r2SCAN+D3(BJ)-ATM predicts that the (111) facet of Pd2P (Fm-3m, no. 225) (9.8 Å thin film) has a near-Fermi-level density of states (DOS, window half-width ≈ 0.2 eV) of 0.542 states/eV per atom.
optPBE-vdW gives the C_{B} defect in Pt3B (P6322, no. 182) (substituted fraction x = 1/6) a near-Fermi-level density of states (DOS, window half-width ≈ 0.4 eV) of 0.454 states/eV per atom.
PBEsol gives the (001) facet of UTcC2 (Pnma, no. 62) (11.0 Å thin film) a vacuum work function of 4.69 eV.
HSE06 predicts that the (001) surface of B19 MoRh (Pmma) (19.1 Å film) (remark: doubtful: it includes the strain energy of another functional's geometry) has a specific surface energy of 2.37 J/m2.